transition-state theory on r2SCAN+rVV10 (no better than guessing on published processes) gives the initial uptake of tricarbonyl(trimethylenemethane)ruthenium after the inhibitor 3-hexyne (100 Pa; a layer with a one-molecule gap in each cell wherever it stays) on bare Ru(0001) versus amorphous SiO2 with 4.1 OH per nm² (precursor at 10 Pa) (remark: this method missed its lab check on sticking probabilities; first steps on ideal surfaces, not a film's selectivity; one patch of a glass that a learned potential made; the reference surface relaxed to a lower form; the slab has a lower form; this approach missed its lab check on selectivity; uptake on Ru(0001) is rough) an orders of magnitude by which uptake on Ru(0001) is faster than on SiO₂ at 150 °C of -4.7.